1. ZnCrAlS4 (Imma), Ga_Al center, 1 in 4: HSE06 theoretical largest energy gap near the Fermi level 2.211 eV, theoretical E_LUMO − E_HOMO 2.211 eV, total magnetization of the cell 12 Bohr magnetons, maximum site-projected spin moment 2.950 Bohr magnetons
2. wurtzite BeO (P63mc), Ru substituting for Be, 12.5% Ru: HSE06 (remark: doubtful) theoretical largest energy gap near the Fermi level 3.487 eV [experiment: undoped BeO (P63mc): band gap = 10.6 eV]
3. ordered Cd0.875Hg0.125S0.875Se0.125 (Cm): PBEsol theoretical largest energy gap near the Fermi level 0.756 eV, theoretical E_LUMO − E_HOMO 0.756 eV
4. MgAl4O7 (C2/c), V_O^0 center (site 3 of 4), 48-atom cell: r²SCAN+rVV10 theoretical largest energy gap near the Fermi level 3.512 eV, theoretical E_LUMO − E_HOMO 3.512 eV
5. ordered Mg0.5Cd0.5S (R3m), V_S^0 center (next to 4 Mg), 32-atom cell: HSE06 theoretical largest energy gap near the Fermi level 1.594 eV, theoretical E_LUMO − E_HOMO 1.594 eV
6. Ga9Al16Pb2P18As9 (Cm), far pair: HSE06 theoretical largest energy gap near the Fermi level 1.161 eV
7. RbP2H3O6 (P-1), Si substituting for P (site 2 of 2), 1 in 4: r²SCAN+rVV10 theoretical largest energy gap near the Fermi level 4.301 eV, theoretical E_LUMO − E_HOMO 1.338 eV
8. K2NaGaI4 (P2/m), Na_K^0 center (site 1 of 2), 32-atom cell: DSH theoretical largest energy gap near the Fermi level 4.737 eV, theoretical E_LUMO − E_HOMO 4.737 eV